amorphous InGaZnO4 of low density (5.53 g/cm³), Ga atom (bonded to 5 O; to 4 O without the defect; 2.51 Å from the defect) at interstitial H (charge -1; as a hydroxyl; nearest metals Zn at 2.4 Å, Zn at 2.4 Å, Ga at 2.5 Å, In at 2.9 Å and Ga at 2.9 Å) by HSE06 on r²SCAN geometries (remark: such values missed their lab check; a learned potential made the glass; metals trap two of the electrons, and in HSE06 such forms are almost never as stable as charge +1; includes a lasting rearrangement of the glass) => ⁷¹Ga quadrupolar coupling constant C_Q 21.5 MHz
amorphous indium gallium zinc oxide with an atomic ratio of In:Ga:Zn = 1:3:2, Ga atom (bonded to 4 O; 3.94 Å from the defect) at an O vacancy holding one H (charge -1; as H on metal; the missing O was bonded to 1 In and 2 Ga; nearest metals Ga at 1.8 Å, Ga at 2.0 Å, Ga at 2.8 Å, In at 3.0 Å and Zn at 3.3 Å) by LAK on r²SCAN geometries (remark: such values missed their lab check; a learned potential made the glass; metals trap two of the electrons, and in HSE06 such forms are almost never as stable as charge +1; includes a lasting rearrangement of the glass) => ⁷¹Ga quadrupolar coupling constant C_Q 6.6 MHz